First-principles data

Within r²SCAN, Cd substituting for Pd in TiPt9Pd2 (P4/mmm) (1 in 4) is found to have a N(E) within ~0.4 eV of E$_F$ of 0.953 states/eV per atom.
Sc$_3$RhGaAl$_2$Sn$_2$ (Amm2) was studied in rev-vdW-DF2, where its N(E) within ~0.4 eV of E$_F$ equals 0.389 states/eV per atom.
Within r²SCAN, a neutral Pd vacancy (next to 8 Pd and 4 Te) in TaPd6Te (P4/mmm) (32-atom cell) is found to have a N(E) within ~0.4 eV of E$_F$ of 0.493 states/eV per atom.
Substitutional Se on the Te site (SeTe) in Sn$_2$AsTe (R$\bar{3}$m) (1 in 7) was studied in r²SCAN, where its N(E) within ~0.4 eV of E$_F$ equals 0.438 states/eV per atom.
Te substituting for S in Pd3S (Cmcm) (25% Te) was studied in optPBE-vdW, where its N(E) within ~0.4 eV of E$_F$ equals 0.639 states/eV per atom.
Within HSE, HfNbTi$_3$C$_5$ (R3m) is found to have a N(E) within ~0.4 eV of E$_F$ of 0.165 states/eV per atom.
Within HSE, substitutional Sc on the Y site (ScY) (site 1 of 2) in Y$_6$AsN$_2$S$_2$ (C2/m) (1 in 24) is found to have a N(E) within ~0.4 eV of E$_F$ of 0.321 states/eV per atom.
Within r²SCAN, substitutional Zn on the Cu site (ZnCu) (site 1 of 3) in Sc$_2$Cu$_4$Ga$_3$Al (P$\bar{4}$m2) (1 in 16) is found to have a N(E) within ~0.4 eV of E$_F$ of 0.465 states/eV per atom.